WC run on La1 Li1 O2 (#166) finished: cell volume per atom = 17.8 Å³ per atom
DFT-r2SCAN run on Al5 Nb3 (#42) finished: cell volume per atom = 16.7 Å³ per atom